First-principles data

When a slab model of the (10-11) surface of RhPt (about 9 Å thick ({533} on the underlying cubic axes), with Ni for the outermost Pt) is calculated with HSE06 (remark: doubtful), the WF is 4.66 eV. When Sc2SiSe (001) in Cmcm (5.6 Å film) is calculated with PBEsol, the WF is 3.49 eV. We ran r²SCAN+SOC on Cs2HgBr (001) in Cmcm (7.7 Å film) and found that its WF is 1.90 eV. When an ultrathin sheet of TaTe2 in P-6m2 (1 layer) is calculated with OFR2, the WF is 4.91 eV. When a slab model of the (110) surface of Ba2Zn (about 12 Å thick, with Ca for the outermost Ba) is calculated with HSE06, the WF is 2.96 eV. When NbNiCuAl (110) in F-43m (8.5 Å film) is calculated with MGGAC, the WF is 4.72 eV. When Co2Ag3Al3 (010) in Cm (5.7 Å film) is calculated with HSE06 (remark: doubtful), the WF is 4.17 eV. We ran PBEsol on Zr4PtGa (100) in I422 (13.3 Å film) and found that its WF is 3.40 eV. When a (10-10) film of Mo2GaC (about 8 Å thick, with In for the outermost Ga) is calculated with PBEsol, the WF is 4.30 eV. We ran MS-PBEl on Pt2Ag3 (10-11) in R-3m (7.2 Å film) and found that its WF is 4.65 eV. When the (100) surface of Ca3PdZn8 in C2/m (4.4 Å film) is calculated with r2SCAN, the WF is 3.34 eV. We ran PBEsol on Sr2Pd (100) in I4/mcm (3.7 Å film) and found that its WF is 2.46 eV. When a slab model of the (11-20) surface of Ba2AuCu (about 9 Å thick) is calculated with vdW-DF-cx, the WF is 1.76 eV. We ran mBEEF on the (001) surface of Pd4P in I41/a (5.6 Å film) and found that its WF is 4.66 eV. When MgY3N (10-10) in R-3c (3.9 Å film) is calculated with r2SCAN, the WF is 2.84 eV. We ran PBEsol on HfNb2MoC4 (010) in C2/m (4.7 Å film) and found that its WF is 4.05 eV.